Calculations on BiBr8Nb (C2/m) ((001) biaxial strain, ε = -1.5%) with DFT (LDA) yield an elastic strain energy of 2.208 meV atom⁻¹ and a ⟨σ∥⟩ (tension positive) of -0.874 GPa. With rev-vdW-DF2, we obtain for Se3TeVW (P3m1) a volume per atom of 21.5 Å3/atom. With PET-OMat-S (machine-learned potential), we obtain for Si6TaW2 (C222) a volume per atom of 14.0 Å3/atom. With HSEsol, we obtain for ScInAlN3 (Cm) (Cm order with 29% unlike pairs) (remark: doubtful: it includes the strain energy of another functional's geometry) a total energy with respect to the Cc-ordered phase of -7.939 meV atom⁻¹.